Simulation summary

With r2SCAN+rVV10, we obtain for rhombohedral Al<sub>2</sub>VS<sub>4</sub> (R-3m) a formation energy per atom of -1.27 eV atom⁻¹.
With r2SCAN, we obtain for rhombohedral Sc<sub>4</sub>Ru<sub>5</sub>In (R-3m) a formation energy per atom of -0.48 eV atom⁻¹.
With r2SCAN, we obtain for hexagonal ordered PdTe<sub>0.5</sub>Se<sub>0.5</sub> (P-6m2) a formation energy per atom of -0.32 eV atom⁻¹.
Experimentally, Al2TiO5 (Cmcm) has a formation enthalpy of -2625.5 kJ/mol (298 K). With r2SCAN, we obtain for orthorhombic Al<sub>2</sub>TiO<sub>5</sub> (Pnnm) a formation energy per atom of -3.26 eV atom⁻¹.
Calculations on monoclinic In<sub>2</sub>Si<sub>2</sub>O<sub>7</sub> (P2<sub>1</sub>/c) with r2SCANh yield a formation energy per atom of -2.53 eV atom⁻¹.
In experiments on BaSO4 (Pnma), the formation enthalpy is -1473.2 kJ/mol (298 K). With r2SCAN, we obtain for barite (BaSO<sub>4</sub>) a formation energy per atom of -2.45 eV atom⁻¹.
With r2SCAN+U, we obtain for monoclinic VO<sub>2</sub>F (Cc) a formation energy per atom of -2.47 eV atom⁻¹.
With r2SCAN, we obtain for tetragonal SrRhSi<sub>3</sub> (I4mm) a formation energy per atom of -0.62 eV atom⁻¹.
Calculations on trigonal In<sub>2</sub>Se (P-3m1) with r2SCAN+rVV10 yield a formation energy per atom of -0.39 eV atom⁻¹.
Calculations on monoclinic SrLa<sub>2</sub>C<sub>6</sub> (P2<sub>1</sub>/c) with r2SCAN yield a formation energy per atom of -0.32 eV atom⁻¹.
Calculations on monoclinic KTl<sub>3</sub>Cu<sub>4</sub>O<sub>4</sub> (Cm) with r2SCAN+U yield a formation energy per atom of -0.77 eV atom⁻¹.
Calculations on tetragonal ThIrPd<sub>2</sub> (P4/mmm) with PBEsol yield a formation energy per atom of -0.81 eV atom⁻¹.
With r2SCAN, we obtain for cubic Ti<sub>4</sub>OsIr<sub>6</sub>Al<sub>4</sub> (P-43m) a formation energy per atom of -0.97 eV atom⁻¹.
With r2SCAN, we obtain for monoclinic LaGaN<sub>2</sub> (P2<sub>1</sub>/c) a formation energy per atom of -1.04 eV atom⁻¹.
Calculations on cubic Ba<sub>4</sub>Pb<sub>3</sub>Ti<sub>4</sub>Nb<sub>4</sub>O<sub>24</sub> (P-43m) with r2SCAN yield a formation energy per atom of -2.93 eV atom⁻¹.
As measured, RuS2 (Pa-3) has a formation enthalpy of -49.2 kcal/mol, or -0.711 eV/atom (298 K). With r2SCAN, we obtain for orthorhombic RuS<sub>2</sub> (Pnnm) a formation energy per atom of -0.67 eV atom⁻¹.
With r2SCANh, we obtain for rhombohedral YAuO<sub>2</sub> (R-3m) a formation energy per atom of -2.46 eV atom⁻¹.
Calculations on orthorhombic Pt<sub>5</sub>Si<sub>3</sub> (Imm2) with r2SCAN yield a formation energy per atom of -0.68 eV atom⁻¹.
Calculations on tetragonal La<sub>4</sub>Tl<sub>3</sub> (I4/mmm) with r2SCAN yield a formation energy per atom of -0.46 eV atom⁻¹.
Calculations on tetragonal Re<sub>4</sub>Al<sub>7</sub>Ge (P4mm) with r2SCAN yield a formation energy per atom of -0.28 eV atom⁻¹.
Calculations on tetragonal Fe<sub>2</sub>CoPt (P4/mmm) with r2SCAN yield a formation energy per atom of -0.22 eV atom⁻¹.
With r2SCAN+D4, we obtain for Ge2Te3 (R-3) a formation energy per atom of -0.04 eV atom⁻¹.
Calculations on cubic Ba<sub>3</sub>Al<sub>7</sub>Si<sub>16</sub> (P-43n) with r2SCAN yield a formation energy per atom of -0.14 eV atom⁻¹.
With r2SCAN, we obtain for orthorhombic ZrSn<sub>2</sub>O<sub>6</sub> (Pbcn) a formation energy per atom of -2.46 eV atom⁻¹.
With r2SCAN, we obtain for tetragonal ScZr<sub>4</sub>Os<sub>5</sub> (P4/m) a formation energy per atom of -0.62 eV atom⁻¹.
Calculations on cubic TiNbRe<sub>2</sub> (Fm-3m) with r2SCAN yield a formation energy per atom of -0.44 eV atom⁻¹.
Calculations on Co2Si3P (P-4m2) with r2SCAN yield a formation energy per atom of -0.37 eV atom⁻¹.
With r2SCAN, we obtain for Y3AgCuAuTe6 (P3) a formation energy per atom of -1.04 eV atom⁻¹.
Calculations on tetragonal Ti<sub>3</sub>N<sub>5</sub> (P4/mmm) with r2SCAN yield a formation energy per atom of -1.36 eV atom⁻¹.
With r2SCAN, we obtain for orthorhombic YMnGa (Imma) a formation energy per atom of -0.45 eV atom⁻¹.
With r2SCAN, we obtain for tetragonal LuVRh<sub>2</sub>SbAs (P-4m2) a formation energy per atom of -0.81 eV atom⁻¹.
With r2SCAN, we obtain for rhombohedral Lu<sub>6</sub>MoO<sub>12</sub> a formation energy per atom of -3.51 eV atom⁻¹.